Simulation summary

r2SCAN meta-GGA predicts that hexagonal SrAlSn (P63/mmc) has a ρ_calc of 4.481 g cm⁻³, a ⟨dNN⟩ of 2.949 Å, an a of 4.610 Å, a c of 18.79 Å and a mean nearest-neighbour (NN) distance of aluminum for a coordination number of 7 of 3.053 Å.